Calculated properties

* Sr2CaCu3O6 [P4/mmm]: r²SCAN K0 101 GPa
* Mg3Ag2 [I4/mmm]: r²SCAN n(Ag 4d) per atom summed over filled states 9.9, centre of gravity of the occupied Ag 4d states with respect to the Fermi energy -5.43 eV
* Na2USe4 [Cmmm]: r2SCAN+rVV10 avg. Bader vol. (Na) 9.4 Å³, avg. Bader vol. (U) 19.1 Å³, avg. Bader vol. (Se) 40.0 Å³
* Ba4PtTi3O12 [P3m1]: r²SCAN in-plane (ab) hole effective mass 5.1 m₀
* NaAuBr4 [P2_1/c]: HSE06 calculated smallest direct band-gap energy Eg,dir 2.08 eV, bandgap calculated with spin–orbit coupling (SOC) 2.01 eV, calculated smallest direct gap including spin–orbit coupling (SOC) 2.01 eV
* CaMg3Au4 [P4/mmm]: r²SCAN ε2^inter(0.5 eV) 89, ε2^inter(0.75 eV) 44, ε2^inter(1 eV) 30, ε2^inter(1.25 eV) 24, ε2^inter(1.5 eV) 18, ε2^inter(2 eV) 12
* LiAsO2 [P21/c]: r2SCAN+rVV10 volume 13.1 A^3/atom
* CoMoPoO6 [P21212]: HSE06 highest Co on-site moment magnitude within atom-centered spheres 2.62 μB
* Zr10Ga6N [P-31m]: r²SCAN K0 121 GPa
* ZnPtTeO6 [P42nm]: r²SCAN energy above the convex hull 0.0 meV/atom, cohesive energy 4.00 eV/atom, theoretical density 8.13 g/cm^3, formation energy with SOC -1.060 eV/atom
* Ti2Si [Pnma]: r²SCAN highest spin moment in any atom-centred sphere 0.60 μB, E(best non-AM order) − E(best AM order) -8.3 meV per magnetic atom
* La6RhIr3 [P2_1/m]: r²SCAN density of states at the Fermi energy including spin-orbit interaction 0.55 per eV per atom, cohesive energy including spin-orbit coupling 5.45 eV/atom
* Sr2LaAu3 [Cmmm]: r²SCAN n(La 5d) per atom summed over filled states 2.5, centre of gravity of the occupied La 5d states with respect to the Fermi energy -2.44 eV, n(La 4f) per atom summed over filled states 0.2, centre of gravity of the occupied La 4f states with respect to the Fermi energy -2.47 eV, n(Au 5d) per atom summed over filled states 9.7, centre of gravity of the occupied Au 5d states with respect to the Fermi energy -4.72 eV
* YAgP2 [P4/nmm]: r²SCAN reflectance at 450 nm 38 %, reflectance at 550 nm 43 %, reflectance at 633 nm 40 %, reflectance at 650 nm 40 %
* tetragonal PtO: HSE06 + SOC effective mass of holes mh along the highest-mass direction 2.3 m₀, hole DOS effective mass 0.49 m₀, valence band effective density of states Nv at room temperature 8.7e+18 per cm³
* C4H12N6 [P2_1/c]: r2SCAN + SOC valence-band spin splitting 0.00 meV, spin-splitting parameter α of the valence band 0.00 eV Å, SOC-induced conduction-band spin splitting 0.00 meV, coefficient α of the linear-in-k spin splitting in the conduction band 0.00 eV Å